Q: What does r²SCAN give for Zr diffusion along the symmetric tilt grain boundary of hcp Ru with boundary plane (101̄2) and tilt axis [12̄10] (remark: this method missed its lab check)?
A: The Q along [12̄10] (formation + migration) is 3.66 eV, the Q along [101̄1̄] (formation + migration) is 4.57 eV, the minimum activation energy over directions, referenced to bulk diffusion is -1.09 eV and the activation energy in the easiest direction minus the bulk value, plus the segregation energy is -2.10 eV.

Task: estimate the DD-r²SCAN result for Na on Ga's site in zinc-blende GaAs [F-43m] (net spin 0 μB at charge 0 and 1 μB at charge -1) (remark: the spin is unsure; may be a broken-symmetry spin state).
Answer: ΔQ in the one-dimensional configuration coordinate diagram (0/-1) 4.37 amu^½ Å and largest single-atom relaxation between charge states 0 and -1 0.37 Å